Simulation summary

| Crystal | Space group | Case | Functional | Remark | Ionization potential [eV] |
|---|---|---|---|---|---|
| YTaO4 | I-4m2 | (100) surface, 8.0 Å film | revPBE | - | 6.2 |
| PbTiCl₆ | R3 | sheet, 1 layer | PBE+D3(BJ) | doubtful | 7.5 |